At the DFT (r2SCAN) level, cubic zinc-blende AlN with 16.7% of the cations substituted by Mg and 16.7% by Si (stress-free, one quasi-random Al32Mg8Si8N48 cell) (remark: not checked against measurements) shows a total energy relative to the wurtzite structure of 25.4 meV per formula unit.
According to r²SCAN on HSE06 geometries, Al on C's site in C (Fd-3m) (charge +1, spin 1, about C3v symmetry, nucleus: C with 4 C at 1.54 to 1.56 Å, 2.53 Å from the atom with the most spin, mean of 3 alike) (remark: probably depends on the cell's size) has a Voronoi spin population of the atom of 0.009 electrons.